scalar-relativistic MP2 predicts that an isolated pair of neutral S and Os atoms (lowest electronic state found, head-on collision, by centre-of-mass energy) (remark: not checked against measurements) has a distance of closest approach (at 300 eV) of 0.820 Å, a distance of closest approach (at 1000 eV) of 0.586 Å and a distance of closest approach (at 3000 eV) of 0.4139 Å. scalar-relativistic LDA predicts that a single gas-phase pair of neutral S and In atoms (energies in the center-of-mass system, collision at zero impact parameter, lowest state found) (remark: not checked against measurements) has a distance of closest approach (at 1 eV) of 1.710 Å, a distance of closest approach (at 3 eV) of 1.650 Å, a distance of closest approach (at 10 eV) of 1.510 Å, a distance of closest approach (at 30 eV) of 1.304 Å, a distance of closest approach (at 100 eV) of 1.031 Å and a distance of closest approach (at 300 eV) of 0.800 Å. scalar-relativistic Hartree-Fock predicts that an isolated pair of neutral Si and Xe atoms (lowest electronic state found, head-on collision, by centre-of-mass energy) (remark: not checked against measurements) has a distance of closest approach (at 1 eV) of 2.484 Å, a distance of closest approach (at 3 eV) of 2.139 Å, a distance of closest approach (at 10 eV) of 1.785 Å, a distance of closest approach (at 30 eV) of 1.472 Å, a distance of closest approach (at 100 eV) of 1.116 Å and a distance of closest approach (at 300 eV) of 0.820 Å. scalar-relativistic r²SCAN gives an isolated neutral V–V atom pair (energies in the center-of-mass system, collision at zero impact parameter, lowest state found) (remark: not checked against measurements; r2SCAN's free V atom has a configuration that isn't the lowest in CCSD(T)) a distance of closest approach (at 1 eV) of 1.419 Å, a distance of closest approach (at 3 eV) of 1.361 Å, a distance of closest approach (at 10 eV) of 1.247 Å, a distance of closest approach (at 30 eV) of 1.089 Å and a distance of closest approach (at 100 eV) of 0.878 Å.